Calculated properties

Crystal & Space group & Case & Method & Result \\
\hline
lead aluminum oxide (Pb$_{2}$Al$_{2}$O$_{5}$) & Pbcn & - & HSE06 & calculated E$_{gap}$ 4.10 eV \\
strontium tin iodide (Sr$_{3}$SnI$_{2}$) & Fddd & - & perturbation theory (r2SCAN) & optical dielectric constant (AMSET input) 7.8 \\
iridium telluride (Ir$_{3}$Te$_{8}$) & P2/m & - & vdW-DF-cx & magnetic moment per atom 0.00 μB/atom \\
lithium strontium aluminum antimonide (LiSrAlSb$_{2}$) & P2/m & - & r²SCAN & magnetic moment per atom 0.00 μB/atom \\
Ag$_{2}$GaAl$_{2}$ intermetallic & R-3m & - & r²SCAN & heat of formation 0.01 eV per atom \\
HgSbTeO$_{6}$ & P312 & - & r2SCAN+rVV10 & incompressibility 99 GPa \\
chalcopyrite BeGeN$_{2}$ & - & - & r2SCAN+rVV10 & density ρ 4.98 g/cm^3; ΔE vs. competing phases -169 meV atom⁻¹; cohesive energy 5.21 eV per atom \\
strontium zirconium oxide (Sr$_{2}$Zr$_{7}$O$_{16}$) & R-3 & - & r²SCAN & density ρ 5.57 g/cm^3; ΔE vs. competing phases -5 meV atom⁻¹; cohesive energy 7.24 eV per atom \\
BaCa$_{3}$Sc$_{2}$Ta$_{2}$O$_{12}$ & Pn-3 & - & r²SCAN & atomic volume 12.7 Å3/atom \\
PbSnGe$_{2}$Te$_{4}$ & R3m & - & HSE06 & magnetic moment per atom 0.00 μB/atom \\
FeCo$_{2}$Ni$_{3}$Pt$_{3}$ intermetallic & C2 & - & r²SCAN & incompressibility 221 GPa \\
tantalum tungsten boride (TaWB$_{2}$) & I4$_{1}$md & - & r²SCAN & shear modulus μ 222 GPa; elastic modulus 545 GPa \\
K3In13As10 & R3m & - & r2SCAN+rVV10 & atomic volume 29.1 Å3/atom \\
Y$_{2}$TeSe$_{2}$ & Immm & temperature: 300 & Boltzmann equation in PET-MAD, on a structure that the potential relaxed and DFT didn't & proportion of lattice thermal conductivity due to interband phonon tunnelling at 300 K (Boltzmann transport, machine-learned interatomic potential) 3.35 %; 4ph share of the total scattering rate of heat-carrying phonons at 300 K (phonon BTE with an ML potential) 17.2 %; MLIP-BTE mean free path Λ$_{50}$ at 50% thermal conductivity accumulation at 300 K 18.2 nm; 300 K lattice thermal conductivity (LTC) along a from the Peierls–Boltzmann equation using a machine-learned potential 4.25 W/m-K; lattice contribution to the thermal conductivity along b at 300 K (Boltzmann transport, ML interatomic potential) 4.56 W/m-K; phonon thermal conductivity along the c axis at 300 K from the BTE with an ML potential 2.21 W/m-K \\
copper manganese aluminum telluride (Cu$_{4}$Mn$_{13}$Al$_{11}$Te$_{32}$) & P-4 & - & r2SCAN+rVV10, harmonic & lowest Γ-point optical phonon frequency (r2SCAN, negative if imaginary) 25 cm-1; highest Γ-point phonon frequency without LO-TO splitting (r2SCAN) 348 cm-1; lowest r2SCAN phonon frequency at zone-boundary points q = G/2 (negative if imaginary) 12 cm-1; largest-magnitude imaginary frequency in the r2SCAN phonon spectrum (shown as negative, 0 if none) 0 cm-1; max. phonon freq. (r2SCAN) 348 cm-1; r²SCAN mean phonon frequency 147 cm-1 \\
barium zinc arsenide (BaZn$_{2}$As$_{2}$) & Pnma & (001) facet & r2SCAN+rVV10 & surface energy σ 0.83 J/m² \\
Hf$_{3}$TeS$_{5}$ & P31m & - & r2SCAN+rVV10 & shear modulus μ 23 GPa; elastic modulus 56 GPa \\
PaTa$_{2}$B$_{3}$O$_{12}$ & I4$_{1}$/amd & - & r²SCAN & density ρ 7.87 g/cm^3; ΔE vs. competing phases 71 meV atom⁻¹; cohesive energy 7.15 eV per atom \\
magnesium rhenium silicide (Mg$_{2}$Re$_{4}$Si$_{5}$) & Ibam & (011) facet & r²SCAN & surface energy σ 1.78 J/m² \\
strontium beryllium iodide (SrBeI$_{4}$) & Pnma & temperature: 300 & r2SCAN+rVV10 & largest principal value of the r2SCAN BTE lattice thermal conductivity tensor at 300 K 0.34 W/m-K; Tr(κ$_{L}$)/3 of the isotopically pure material at 300 K (BTE, r2SCAN functional) 0.30 W/m-K; proportion of heat-carrying phonon scattering due to four-phonon interactions in an r2SCAN BTE calculation at 300 K 18.7 %; phonon mean free path at which the normalized cumulative κ$_{L}$ reaches 0.5 (BTE with r2SCAN, T = 300 K) 2.7 nm; lattice thermal conductivity along the a axis at 300 K from the Boltzmann transport equation with r2SCAN 0.28 W/m-K; b-axis κ$_{l}$ at T = 300 K obtained by solving the BTE with the r²SCAN functional 0.34 W/m-K \\
silver tantalum selenide (Ag$_{3}$TaSe$_{4}$) & P-43m & - & r2SCAN+rVV10 & density ρ 5.85 g/cm^3; ΔE vs. competing phases 11 meV atom⁻¹; cohesive energy 4.01 eV per atom \\
lead bismuth manganese oxide (PbBiMnO$_{4}$) & Pc & - & r2SCAN+U & thermal-conductivity-weighted median phonon mean free path Λ$_{50}$ at 300 K (Boltzmann transport, r2SCAN with Hubbard U) 1.2 nm; r2SCAN+U BTE 4ph share of heat-carrying phonon scattering at T = 300 K 28.1 % \\
RbBaYWO$_{6}$ & P4/nmm & - & strained cells' stresses (r2SCAN) & longitudinal elastic constant c$_{l}$ (input to AMSET) 252 GPa \\
holmium nickel tantalum oxide (Ho$_{3}$Ni$_{2}$TaO$_{9}$) & P2$_{1}$/c & - & r2SCAN+U & atomic volume 11.4 Å3/atom \\
ordered Ga$_{0.75}$Al$_{1.25}$O$_{3}$ & Cm & - & HSE06 & magnetic moment per atom 0.00 μB/atom \\
thorium niobium tungsten oxide (ThNb$_{2}$WO$_{10}$) & Cmm2 & - & r2SCAN+rVV10 & magnetic moment per atom 0.00 μB/atom \\
Rb2NpO4 & I4/mmm & - & r2SCAN+U & atomic volume 18.6 Å3/atom \\
BaInSbF & P4/nmm & (112) facet & r2SCAN+rVV10 & surface energy σ 0.35 J/m² \\
MoSe$_{2}$ (molybdenum diselenide) & P-6m2 & carriers: electrons & PBEsol, with HSE06's band energies & mobility of electrons along the most favourable axis, calculated with full matrix elements 290 cm²/Vs; μ$_{n}$ in the basal plane of a hexagonal, trigonal or tetragonal structure 230 cm²/Vs; μ$_{e}$ ∥ c in a uniaxial crystal 290 cm²/Vs; μ$_{w}$ (n-type) 460 cm²/Vs; electron transport relaxation time τ$_{e}$ 88 fs; abs(S) at n$_{e}$ = 10¹⁸ cm⁻³ (same model) 460 μV/K \\
PaOs2 & Cmc21 & - & r²SCAN & magnetic moment per atom 0.00 μB/atom \\
cobalt iridium selenide (CoIr$_{2}$Se$_{4}$) & Fd-3m & - & r²SCAN & heat of formation -0.34 eV per atom \\
Fe$_{3}$GaTe$_{2}$ (FGaT) & P6$_{3}$/mmc & - & r²SCAN & density ρ 6.63 g/cm^3; ΔE vs. competing phases 90 meV atom⁻¹; cohesive energy 3.67 eV per atom; total density of states (TDOS) at E$_{F}$ 0.61 per eV per atom \\